First-principles data

crystal & symmetry & functional & result \\
\hline
VFe6Al & P4/mmm, No. 123 & r2SCAN meta-GGA & vanadium electric field gradient (V_zz) -0.10 ×10²¹ V/m²; η_Q(V) 0.00; absolute value of eQV_zz/h at the vanadium nucleus 0.125 MHz; frequency of the uppermost V NQR line 0.027 MHz; aluminum electric field gradient (V_zz) 0.01 ×10²¹ V/m² \\
ScNbCu & P4/nmm, No. 129 & r2SCAN meta-GGA & incompressibility 103 GPa \\
Na3Pd3Cd2 & P-62m, No. 189 & r2SCAN meta-GGA & imaginary part of the interband dielectric function at 3 eV 6.3; imaginary part of the interband dielectric function at 5 eV 2.6 \\
SrVOF5 & Pbcm, No. 57 & r2SCAN meta-GGA & energy offset of the second conduction band from the first 0.00 eV; hole effective mass m_p* 23 mₑ; DOS effective mass m*_DOS (holes) 14 mₑ; effective density of states in the valence band at 300 K 1.4e+21 per cm³; splitting of the top two valence bands 0.00 eV \\
RbCe2O4 & Cmcm & r²SCAN+U & formation enthalpy -3.2 eV atom⁻¹ \\
Gd6C3Cl5 & C2/m, No. 12 & r2SCAN meta-GGA & Gd 5d PDOS at E_F (states/eV/Gd atom) 0.21; Gd 4f PDOS at E_F (states/eV/Gd atom) 0.005; C 2p PDOS at E_F (states/eV/C atom) 0.028; Cl 3p PDOS at E_F (states/eV/Cl atom) 0.010 \\
Ca5Ir & Pnma, No. 62 & r2SCAN meta-GGA & ρλ product along the least favorable axis 31.8 ×10⁻¹⁶ Ω m² \\
BiSbS3 & C2/m, No. 12 & r²SCAN+SOC & spin splitting of the valence band 0.00 meV; linear spin-splitting coefficient for holes 0.00 eV Å; spin splitting Δ_CB 0.00 meV; linear spin-splitting coefficient of the conduction band 0.00 eV Å \\